Q: What does DFT-r2SCAN give for the lead hafnium titanium oxide Pb₂HfTiO₆ [Fm3̄m] (remark: doubtful)?
A: The mean bond length between the Hf site and its 6 nearest neighbours is 2.062 Å.

Q: What does SevenNet-0 (machine-learned potential) give for Pb₆Zn₂TeSSe₆ [I4mm]?
A: The V/N is 28 A^3/atom.

Task: estimate the DFT (LDA) result for HfZr4C4N [I4/mmm].
Answer: computed band-gap energy 0.0 eV

Q: What does optB88-vdW give for NbW₅Mo intermetallic [Fmm2] (+2.25% equibiaxial strain in (001))?
A: The D(E) averaged from about 0.2 eV below to about 0.2 eV above EF is 0.464 states/eV per atom.

Task: estimate the DFT-r2SCAN result for Cs₂NaCoC₆N₆ [Fm3̄m] (+1.2% equibiaxial strain in (001)).
Answer: computed Eg (direct) 4.776 eV

Task: estimate the PBEsol+SOC result for Nb₂CoAl₃ intermetallic [Cmmm].
Answer: D(E) averaged from about 0.2 eV below to about 0.2 eV above EF 0.666 states/eV per atom, maximum local spin moment 0.556 Bohr magnetons and maximum absolute m_orb over all atomic sites 0.041 Bohr magnetons

Q: What does DFT-r2SCAN give for Hf₄MoWPb₂ intermetallic [P4/mmm] (+3% equibiaxial strain in (100))?
A: The D(E) averaged from about 0.2 eV below to about 0.2 eV above EF is 0.459 states/eV per atom and the mean in-plane stress σ∥ (positive = tensile) is 3.925 GPa.

Task: estimate the MACE-MPA-0 (machine-learned potential) result for CoSn2Si2 [C2/m] (remark: without LO-TO splitting).
Answer: highest Γ-point phonon frequency 334 cm-1

Task: estimate the MACE-MPA-0 (machine-learned potential) result for In₄Al₃As₄P₃ [R3m].
Answer: V/N 26 A^3/atom

Q: What does DFT-HSE06 give for the barium strontium iron oxide BaSrFe₂O₆ [P4/mmm] (sheared by +6.75% between the [001] and [100] axes)?
A: The maximum local spin moment is 3.744 Bohr magnetons.

Q: What does DFT-r2SCAN give for Cs₂SnF₂Br₂Cl₂ [Fmmm] (remark: doubtful)?
A: The hole conductivity effective mass (directional harmonic mean) is 1.328 m_e.

Task: estimate the DFT-HSE06 result for the tin zirconium oxide Sn₂Zr₂O [P4/mmm] (remark: doubtful: it includes the strain energy of another functional's geometry).
Answer: heat of formation -0.8 eV per atom